DFT results

[r2SCAN+rVV10 with HSE06 band edges] Ir(111) in contact with PbO(001) (litharge structure): Schottky barrier height for electrons = 0.780 eV
[r2SCAN+rVV10 with HSE06 band edges] PdCu3(100) contact to AgYTe2(001) (remark: this method failed a lab check: a barrier's change between two metals on one substrate): Schottky barrier height for electrons = 0.568 eV, Schottky barrier height for holes = 0.868 eV